Computed values

Mg$_{2}$ZrRh$_{4}$Ge (space group P4/mmm) was studied in DFT-r2SCAN, where its compression modulus equals 171 GPa.
BiCd2InO6 (space group R3) was studied in r2SCAN+SOC, where its r2SCAN band gap with spin-orbit coupling equals 0.73 eV.